{"compound": "B-tantalum pentoxide", "space_group": "C2/c", "system": "under 6 GPa pressure", "method": "DFT-r2SCAN", "largest Ta–ligand distance in the first coordination shell [Å]": 2.136, "ΔV/V0 [%]": -4.240}